Simulation summary

At the TASK level, Ge2O3 in P21/c, No. 14 shows an electron effective mass of 0.90 m_e.
At the HSE12+SOC level, Hg2Zn3S2Te3 in Imm2, No. 44 shows an electron effective mass of 0.10 m_e.
At the r²SCAN+D3(BJ) level, Ra4As3PH4 in R3m, No. 160 shows an electron effective mass of 0.46 m_e.
At the r²SCAN+D3(BJ)+SOC level, LiMgAuSe2 in Pccm, No. 49 shows an electron effective mass of 0.59 m_e.
At the r²SCAN level, FrRb2I2Br in Cm, No. 8 shows an electron effective mass of 0.36 m_e.
At the optB88-vdW level, K4CdAs2 in R-3m, No. 166 (P = 2 GPa) shows an electron effective mass of 0.24 m_e.
At the r²SCAN+D3(BJ) level, Na3Li3H4At2 in C222, No. 21 shows an electron effective mass of 0.48 m_e.
At the DFT-LDA level, SnSi2Ge3N8 in Pm, No. 6 shows an electron effective mass of 0.35 m_e.
According to HISS, MgHg4Se4Te in I-4m2, No. 119 has an electron effective mass of 0.06 m_e.
According to HSE, ScAlF6 in Fm-3m, No. 225 (remark: doubtful) has an electron effective mass of 6.31 m_e.
At the SCAN+rVV10 level, CuNCO in Cmcm, No. 63 shows an electron effective mass of 0.54 m_e.
According to r²SCAN+rVV10, ScGaAl2N4 in Pmm2, No. 25 has an electron effective mass of 0.53 m_e.
According to GGA-PBEsol, Mg4ZnO5 in R-3m has an electron effective mass of 0.36 m_e.
At the GGA-PBEsol level, CsClF2 in R-3m, No. 166 shows an electron effective mass of 1.42 m_e.
According to optB88-vdW, RbKCaSnO4 in P2/m, No. 10 has an electron effective mass of 0.33 m_e.
At the r²SCAN level, TiGeP2O in Cc, No. 9 shows an electron effective mass of 0.85 m_e.
According to r²SCAN+D3(BJ), MgSiS3 in R-3 has an electron effective mass of 0.51 m_e.
At the r²SCAN level, SnPAsO6 in P312 shows an electron effective mass of 0.42 m_e.
According to r²SCAN+D3(BJ), Sr4CaO5 in I4/m, No. 87 (remark: doubtful) has an electron effective mass of 0.53 m_e.
According to r²SCAN+D4, Cs2KOI in P4/mmm, No. 123 has an electron effective mass of 0.41 m_e.
According to BEEF-vdW, BaTi2O5 in Pmmn (remark: doubtful) has an electron effective mass of 1.67 m_e.
At the GGA-PBEsol level, LiAg3I4 in I-42m, No. 121 shows an electron effective mass of 0.22 m_e.
According to MS0, AgZnSH in R-3m, No. 166 (remark: doubtful) has an electron effective mass of 0.50 m_e.
At the PBEsol+D3 level, CaClI in C2/m (remark: doubtful) shows an electron effective mass of 1.23 m_e.